optB88-vdW//r2SCAN+rVV10 predicts that the reaction Hf(NMe2)4 → C8H23HfN4* + H* (by C-H scission; Hf(NMe2)4 = tetrakis(dimethylamido)hafnium) at a full inhibitor layer of 1-hexene (bound by BuCHCH2 → C6H11* + ½ H2; 3.4 per nm²), less one molecule per cell, on clean tungsten (110) surface (supercell area of 1.48 nm²) (remark: not checked against measurements) has a saddle-point energy relative to the isolated reactants of -0.08 eV, an E_TS − E_IS, with the adsorbed state as initial state (IS) of 1.08 eV, an increase in TS energy caused by the inhibitor, relative to the uninhibited surface, each at its best site of 2.85 eV and a reaction energy from the separated reactants to the adsorbed products of -0.75 eV.
rev-vdW-DF2//r2SCAN+rVV10 predicts that the reaction [C4H9S]* + MoO2Cl2 → Cl* + [C4H9S]MoO2Cl at a full inhibitor layer of butanethiol (bound by BuSH → C4H9S* + ½ H2; 5.7 per nm²) on Ru(0001) surface covered by a quarter monolayer of oxygen on hcp sites in a (2×2) pattern (supercell area of 1.76 nm²) (remark: not checked against measurements; from a constrained structure, not a true saddle; the top may be a constrained point on the way into the layer) has a saddle-point energy relative to the isolated reactants of 2.06 eV.
rev-vdW-DF2//r2SCAN+rVV10 gives the reaction N-H* + MoCl5 → N-MoCl4* + HCl on aminated m-HfO2(001) with 3.8 bridging NH2/nm² and 3.8 bridging OH/nm² (supercell area of 1.06 nm²) (remark: r2SCAN+rVV10 missed its lab check on barriers; other bonds change too; the slab has a lower form) a saddle-point energy relative to the isolated reactants of -0.63 eV.
r2SCAN+rVV10 gives the reaction [C4H9S]* + Y(MeCp)3 → MeCp* + [C4H9S]Y(MeCp)2 (Y(MeCp)3 = tris(methylcyclopentadienyl)yttrium) at a full inhibitor layer of butanethiol (bound by BuSH → C4H9S* + ½ H2; 5.6 per nm²) on bare TiN(100) (1.78 nm² cell) (remark: not checked against measurements; an inhibitor lifts off the surface, over an unknown barrier; from a constrained structure, not a true saddle; the reference layer relaxed to a lower form) a saddle-point energy relative to the isolated reactants of 4.42 eV.
optB88-vdW//r2SCAN+rVV10 gives the reaction Mo(C6H6)2 → C12H11Mo* + H* (by C-H scission) on wurtzite CoO(0001) with 5.7 bridging OH per nm² (a model of cobalt's native oxide) (1.40 nm² cell) (remark: r2SCAN+rVV10 missed its lab check on barriers; a lower path may exist; a structure isn't fully relaxed; this method nearly closes the oxide's gap) a saddle-point energy relative to the isolated reactants of 0.73 eV.
r2SCAN+rVV10 gives the reaction Mo(PhEt)2 → Mo(PhEt)* + PhEt (Mo(PhEt)2 = bis(ethylbenzene)molybdenum) on amorphous SiO2 slab terminated by 4.1 F per nm² (supercell area of 1.45 nm²) (remark: this method missed its lab check on barriers; a lower path may exist; a structure isn't fully relaxed; one patch of a glass that a learned potential made; the products lie above the transition state; the slab has a lower form) a saddle-point energy relative to the isolated reactants of 1.31 eV.
r2SCAN+rVV10 predicts that the reaction Ru(acac)3 → Ru(acac)2* + acac* (Ru(acac)3 = tris(acetylacetonato)ruthenium) on clean cobalt (0001) surface (supercell area of 1.47 nm²) (remark: this method missed its lab check on barriers; from a constrained structure, not a true saddle) has a saddle-point energy relative to the isolated reactants of -2.54 eV.
optB88-vdW//r2SCAN+rVV10 predicts that the reaction Co(iPr-amd)2 → C16H33CoN4* + H* (by C-H scission; Co(iPr-amd)2 = bis(N,N'-diisopropylacetamidinato)cobalt) on clean copper (111) surface (supercell area of 1.48 nm²) (remark: r2SCAN+rVV10 missed its lab check on barriers) has a saddle-point energy relative to the isolated reactants of -0.97 eV.
HSE06-D3(BJ)//r2SCAN+rVV10 predicts that the reaction N-H* + MoCp2H2 → N-MoH(C5H5)2* + H2 (MoCp2H2 = bis(cyclopentadienyl)dihydridomolybdenum) at a full inhibitor layer of acetic acid (bound by AcOH + NH2* → C2H3O2* + NH3; 4.3 per nm²), less one molecule per cell, on a-Si3N4 with 4.3 NH2/nm² and 4.3 NH/nm² (supercell area of 1.16 nm²) (remark: not checked against measurements; a structure isn't fully relaxed; from a constrained structure, not a true saddle; its edge-sharing tetrahedra may be unusually reactive; one patch of a glass that a learned potential made; the slab has a lower form) has a saddle-point energy relative to the isolated reactants of 2.63 eV, an E_TS − E_IS, with the adsorbed state as initial state (IS) of 3.55 eV and an increase in TS energy caused by the inhibitor, relative to the uninhibited surface, each at its best site of 0.81 eV.
rev-vdW-DF2//r2SCAN+rVV10 predicts that the reaction [C6H6N]* + MoO2Cl2 → Cl* + [C6H6N]MoO2Cl at a full inhibitor layer of aniline (bound by aniline → C6H6N* + ½ H2; 3.0 per nm²) on bare Rh(111) (0.99 nm² cell) (remark: not checked against measurements; an unconfirmed saddle; its electronic state is in doubt; r2SCAN+rVV10's magnetism here may be an artefact) has a saddle-point energy relative to the isolated reactants of 0.06 eV and an E_TS − E_IS, with the adsorbed state as initial state (IS) of 0.93 eV.
ωB97M-V//r2SCAN+rVV10 gives the reaction O-[C5H10F3Si]* + MoO2Cl2 → O-MoOCl2(O[C5H10F3Si])* at a full inhibitor layer of (dimethylamino)dimethyl(3,3,3-trifluoropropyl)silane (bound by SiMe2(C2H4CF3)(NMe2) + H* → SiC5H10F3* + C2H7N; 1.8 per nm²) on amorphous Al2O3 surface bearing 7.2 OH groups per nm² (supercell area of 1.11 nm²) (remark: not checked against measurements; one patch of a glass that a learned potential made; the slab has a lower form) a saddle-point energy relative to the isolated reactants of 0.56 eV, an E_TS − E_IS, with the adsorbed state as initial state (IS) of 0.99 eV and a reaction energy from the separated reactants to the adsorbed products of -0.72 eV.
rev-vdW-DF2//r2SCAN+rVV10 predicts that the reaction Hf(NMe2)4 → Hf(NMe2)3* + NMe2* (Hf(NMe2)4 = tetrakis(dimethylamido)hafnium) at a full inhibitor layer of aniline (bound by aniline → C6H6N* + H*; 2.7 per nm²), less one molecule per cell, on clean NiSi(010) facet (space group No. 62 in the Pnma setting, shortest lattice vector b) (supercell area of 1.13 nm²) (remark: not checked against measurements; an unconfirmed saddle; the slab has a lower form) has a saddle-point energy relative to the isolated reactants of -0.17 eV, an E_TS − E_IS, with the adsorbed state as initial state (IS) of 0.82 eV and an increase in TS energy caused by the inhibitor, relative to the uninhibited surface, each at its best site of 1.86 eV.
rev-vdW-DF2//r2SCAN+rVV10 predicts that the reaction Al(iBu)3 → Al(iBu)2* + iBu* (Al(iBu)3 = triisobutylaluminium) at a full inhibitor layer of butanethiol (bound by BuSH → C4H9S* + ½ H2; 5.9 per nm²) on bare Mo(110) (1.54 nm² cell) (remark: not checked against measurements; a surface atom is drawn up, over an unknown barrier; from a constrained structure, not a true saddle; its electronic state is in doubt; the inhibitors move aside, over an unknown barrier) has a saddle-point energy relative to the isolated reactants of 7.89 eV, an E_TS − E_IS, with the adsorbed state as initial state (IS) of 8.51 eV and an increase in TS energy caused by the inhibitor, relative to the uninhibited surface, each at its best site of 10.42 eV.
rev-vdW-DF2//r2SCAN+rVV10 gives the reaction O-H* + MoO2Cl2 → O-MoO2Cl* + HCl at a full inhibitor layer of pyridine (bound by pyridine → C5H4N* + H*; 2.0 per nm²) on native oxide of molybdenum, modeled as amorphous MoO3 with 4.1 OH per nm² (supercell area of 1.46 nm²) (remark: not checked against measurements; from a constrained structure, not a true saddle; its electronic state is in doubt; one patch of a glass that a learned potential made) a saddle-point energy relative to the isolated reactants of -0.90 eV and an increase in TS energy caused by the inhibitor, relative to the uninhibited surface, each at its best site of -1.06 eV.
RPBE//r2SCAN+rVV10 predicts that the reaction N-H* + MoF6 → N-MoF5* + HF on θ-TaN(0001), with a full layer of NH in the places of the next N (supercell area of 0.89 nm²) (remark: r2SCAN+rVV10 missed its lab check on barriers; its electronic state is in doubt) has a saddle-point energy relative to the isolated reactants of 1.64 eV.